Task: estimate the HSE06 result for the (010) face of Cd$_{2}$Cs$_{2}$Po$_{2}$S (C2/m, No. 12) (slab thickness = 4.7 Å).
Answer: average nearest-neighbor distance ⟨d$_{NN}$⟩ 2.860 Å, height difference between the highest and lowest nuclei in the film 3.135 Å and minimum interatomic distance 2.433 Å

Q: What does r²SCAN give for a neutral fluorine vacancy defect (site 3 of 3) in CsF$_{7}$Sc$_{2}$ (Cmmm, No. 65) (30-atom simulation cell)?
A: The mean outward NN displacement Δr around the defect is -0.166 Å and the maximum change in position of a host atom is 1.069 Å.

Q: What does vdW-DF2 give for the (100) face of CdHg$_{2}$S$_{3}$ (I$\bar{4}$m2, No. 119) (slab thickness = 8.3 Å) (remark: doubtful: it includes the strain energy of another functional's geometry)?
A: The specific surface energy is 0.32 J/m2.

Q: What does rev-vdW-DF2 give for the (100) face of BiPd$_{4}$Pt$_{4}$ (I4/mmm, No. 139) (slab thickness = 16.9 Å)?
A: The work function is 4.97 eV.

Task: estimate the r²SCAN result for the (100) face of Co$_{4}$GaMn$_{3}$ (I4/mmm, No. 139) (slab thickness = 6.0 Å).
Answer: specific surface energy 2.19 J/m2

Task: estimate the HISS result for the (010) face of AuGaTe$_{3}$ (P$\bar{1}$, No. 2) (slab thickness = 6.4 Å).
Answer: theoretical E$_{g}$^dir 1.039 eV

Task: estimate the rVV10 result for selenium on the phosphorus site (3-fold site) in NiPRh (P31m, No. 157) (substitution level 1/9).
Answer: density of states within about 0.4 eV of the Fermi energy 0.444 states/eV per atom

Q: What does rVV10 give for a neutral antimony antisite on the silver site in Ag$_{3}$FrRb$_{2}$Sb$_{2}$ (R$\bar{3}$m, No. 166) (32-atom supercell, elemental reference states) (remark: doubtful: it includes the strain energy of another functional's geometry)?
A: The ΔE$_{f}$ is 0.84 eV.

Q: What does HSE06+D3 give for a freestanding sheet of As$_{2}$SeTe$_{2}$ (R$\bar{3}$m, No. 166) (layer count 3)?
A: The EA is 4.04 eV.

Task: estimate the r²SCAN result for Ba2ZrRuO6 (I4/mmm).
Answer: density of states within about 0.4 eV of the Fermi energy 0.249 states/eV per atom, spin polarization around the Fermi energy -99.53 % and maximum site-projected spin moment 1.267 Bohr magnetons

Task: estimate the LDA result for a (110) film of CaNbRh2 (about 9 Å thick (on the ordered crystal's own axes), with Sr for the outermost Ca).
Answer: work function 3.45 eV

Q: What does LDA give for the (100) face of Ga$_{2}$LaSc$_{2}$ (I4/mmm, No. 139) (slab thickness = 4.4 Å) (remark: doubtful: it includes the strain energy of another functional's geometry)?
A: The specific surface energy is 1.24 J/m2.

Q: What does r2SCAN+D3(BJ)-ATM give for I substituting for S (site 3 of 3) in Cu2SnS3 (Cc) (1 in 18)?
A: The substitutional energy is 1.02 eV.

Task: estimate the r2SCAN+rVV10 result for the (11$\bar{2}$0) face of BaLaNO (R3m, No. 160) (slab thickness = 5.7 Å).
Answer: IP 2.25 eV

Task: estimate the PBEsol result for a (100)-oriented slab of AlCu$_{5}$Zn$_{2}$ (t$_{film}$ ≈ 7 Å, surface ∥ parent {110}_tet, Ga replacing the outermost Al).
Answer: work function 4.46 eV

Q: What does r²SCAN give for a neutral Ta vacancy (site 1 of 2) in Ti3Ta2Nb2Ru7 (Pm) (28-atom cell)?
A: The density of states within about 0.4 eV of the Fermi energy is 0.594 states/eV per atom.

Task: estimate the r²SCAN result for Cu$_{4}$S$_{5}$SeSi$_{2}$ (Cm, No. 8).
Answer: formation energy from the elements -0.53 eV/atom

Task: estimate the r²SCAN result for silver on the ruthenium site in B$_{3}$Ru$_{2}$ (P6$_{3}$/mmc, No. 194) (substitution level 1/16).
Answer: substitutional energy 4.45 eV

Task: estimate the r²SCAN result for a neutral cadmium vacancy defect (site 2 of 6) in Cd$_{6}$SeTe$_{5}$ (P3m1, No. 156) (36-atom simulation cell).
Answer: mean outward NN displacement Δr around the defect -0.222 Å and maximum change in position of a host atom 0.277 Å

Q: What does PBEsol give for a neutral aluminum antisite on the silver site (site 1 of 2) in AgAl (P2$_{1}$/m, No. 11) (in the silver-rich limit, using a cell of 32 atoms)?
A: The ΔE$_{f}$ is 0.63 eV.

Q: What does r²SCAN give for the neutral fluorine interstitial in palladinite (OPd) (32-atom simulation cell)?
A: The maximum change in position of a host atom is 0.412 Å.

Q: What does HSE06 give for O substituting for N (6-fold site) in Mg3MnN3 (Cmcm) (1 in 12)?
A: The theoretical largest energy gap near the Fermi level is 0.809 eV, the theoretical HOMO-LUMO energy gap ΔE$_{HL}$ is 0.809 eV, the net spin magnetic moment per cell is 1 Bohr magnetons and the maximum site-projected spin moment is 2.703 Bohr magnetons.

Task: estimate the SCAN result for SrVAlS4 (P4/nbm).
Answer: maximum site-projected spin moment 1.861 Bohr magnetons

Q: What does PBEsol+DMFT give for the (100) face of Co$_{5}$Cr (C2/m, No. 12) (slab thickness = 3.7 Å)?
A: The largest long-lived d-shell local moment in the paramagnetic state is 0.859 Bohr magnetons, the instantaneous d-shell moment (maximum over sites) is 2.339 Bohr magnetons and the mass enhancement m*/m is 2.361.

Task: estimate the MACE-MPA-0 (machine-learned potential) result for a neutral silicon antisite on the cobalt site in CoFeHfSi$_{2}$ (I$\bar{4}$m2, No. 119) (25-atom supercell, elemental reference states).
Answer: ΔE$_{f}$ 1.61 eV

Q: What does WC give for the (100) face of Ge$_{2}$Si (C2, No. 5) (H-terminated 8.3 Å slab)?
A: The IP is 5.06 eV.

Task: estimate the r2SCAN+D3(BJ)-ATM result for InMgPt (F$\bar{4}$3m, No. 216).
Answer: atomic volume 20.8 Å³ per atom

Task: estimate the r²SCAN result for C$_{3}$HfTaV (I4mm, No. 107).
Answer: lattice constant a 3.146 Å, c-axis lattice parameter 13.25 Å, density ρ 11.30 g cm⁻³, average nearest-neighbor distance ⟨d$_{NN}$⟩ 2.147 Å and minimum interatomic distance 2.123 Å

Q: What does PET-OMat-S (machine-learned potential) give for I$_{6}$MnRb$_{2}$ (Fm$\bar{3}$m, No. 225)?
A: The G$_{H}$ is 5.14 GPa, the polycrystalline Young's modulus (Hill) is 12.67 GPa, the elastic stiffness constant C$_{11}$ is 12.22 GPa, the elastic stiffness constant C$_{12}$ is 5.74 GPa, the elastic stiffness constant C$_{44}$ is 7.01 GPa and the Poisson's ratio (Voigt–Reuss–Hill average) is 0.233.

Q: What does EAM (force field) give for the (0001) surface of Ag2CuAl2 (R-3m) (10.7 Å film)?
A: The specific surface energy is 0.82 J/m2.

Task: estimate the OFR2 result for ordered Sn$_{0.5}$Si$_{0.25}$Ge$_{0.25}$ (P6$_{3}$mc, No. 186).
Answer: density of states within about 0.4 eV of the Fermi energy 0.042 states/eV per atom

Q: What does HSE06 give for nickel on the iridium site in Ca$_{4}$Ir (I4$_{1}$/amd, No. 141) (substitution level 1/6)?
A: The substitutional energy is 1.10 eV.